Crystal, Symmetry, Theory, Mean atomic volume [Å³ per atom]
In2Bi2Sb2Te9, "C2/m, #12", r2SCAN+D3(BJ), 33.1